Simulation summary

r2SCAN+rVV10 run on amorphous SiO2 with a surface OH density of 4.1 nm⁻², etch step (*O)SiF3 + CH2F2(g) → *OCH2F + SiF4(g) (CH2F2 breaking the last Si-O back bond; once the site has reacted with 2 HF), surface Si with pre-reaction bonds to F of 1.56, 1.57 and 1.57 Å and to O of 1.60 Å, of which the 1.60 Å one breaks, lateral cell area 1.45 nm² (remark: one patch of a glass that a learned potential made; one site of one small amorphous model; the surface is metastable, as it has a lower form; charges from the smooth valence density) finished: Bader charge of the reacting Si atom at the transition state = 3.30 e, Bader charge of the reacting O atom at the transition state = -1.55 e, Bader charge of the reacting C atom at the transition state = 0.78 e, Bader charge of the reacting F atom at the transition state = -0.82 e
r2SCAN+rVV10 run on amorphous Si3N4 surface with 4.3 NH2 nm⁻² and 4.3 NH nm⁻², reaction [C5H7O2]* + HfCl4 → Cl* + [C5H7O2]HfCl3 at a full inhibitor layer of acetylacetone (enol) (bound by Hacac + NH2* → C5H7O2* + NH3; 3.4 per nm²), 1.16 nm² of surface per supercell (remark: one patch of a glass that a learned potential made; the slab has a lower form) finished: Bader charge of the reacting Si atom at the transition state = 3.04 e, Bader charge of the reacting O atom at the transition state = -1.27 e, Bader charge of the reacting Hf atom at the transition state = 2.53 e, Bader charge of the reacting Cl atom at the transition state = -0.69 e